Formula & Method & C-H distance in the transition state (breaking bond) [Å] & H-O distance in the transition state (forming bond) [Å] & Magnitude of the transition state's imaginary frequency (rigid slab) [cm-1] & Net Bader charge on the adsorbate in the transition state [e] & Zero-point correction to the forward barrier [eV] \\
\hline
cyclo[C(CHCH2)CHCHCHCH]* + O* → cyclo[C(CHCH)CHCHCHCH]* + OH* on Ru(10-11) & rev-vdW-DF2 & 1.49 & 1.25 & 1547 & -1.55 & -0.14 \\